DFT results

compound; case; theory; remark; result
2H-MoTe2 (P63/mmc) with a substitutional Nb_Mo density of 5.4×10²⁰ cm⁻³ (4.17% of the Mo sublattice); bulk layered crystal, periodic array of neutral dopants, at the undoped r2SCAN+rVV10 lattice, no spin-orbit coupling; r²SCAN on r²SCAN+rVV10 geometries; not checked against measurements; "E_C,K − E_CBM (undoped host) 0.139 eV; change on doping in the energy of the conduction valley at K relative to the band edge 0.015 eV; depth of the K hole valley below the top of the valence band in the undoped host 0.071 eV; Δ depth of the K valence valley below the valence band edge, doped vs. undoped -0.027 eV"
O-substituted 2H-MoS2 (P63/mmc, 6.25% of the S sublattice, 2.3×10²¹ dopants/cm³); bulk layered crystal, periodic array of neutral dopants, at the undoped r2SCAN+rVV10 lattice, no spin-orbit coupling; r²SCAN on r²SCAN+rVV10 geometries; not checked against measurements; "E_C,K − E_CBM (undoped host) 0.065 eV; change on doping in the energy of the conduction valley at K relative to the band edge -0.199 eV"
2H-MoTe2 (P63/mmc) with a substitutional O_Te density of 2.6×10²⁰ cm⁻³ (1% of the Te sublattice); bulk layered crystal, periodic array of neutral dopants, at the undoped r2SCAN+rVV10 lattice, no spin-orbit coupling; LAK on r²SCAN+rVV10 geometries; not checked against measurements; "E_C,K − E_CBM (undoped host) 0.171 eV; change on doping in the energy of the conduction valley at K relative to the band edge -0.048 eV; depth of the K hole valley below the top of the valence band in the undoped host 0.025 eV; Δ depth of the K valence valley below the valence band edge, doped vs. undoped 0.046 eV"
Ti-substituted 2H-MoS2 (P63/mmc, 12.5% of the Mo sublattice, 2.3×10²¹ dopants/cm³); bulk layered crystal, periodic array of neutral dopants, at the undoped r2SCAN+rVV10 lattice, no spin-orbit coupling; HSE06 on r²SCAN+rVV10 geometries; "not checked against measurements; its carriers are neither clearly free nor bound"; "E_C,K − E_CBM (undoped host) 0.002 eV; change on doping in the energy of the conduction valley at K relative to the band edge 0.026 eV"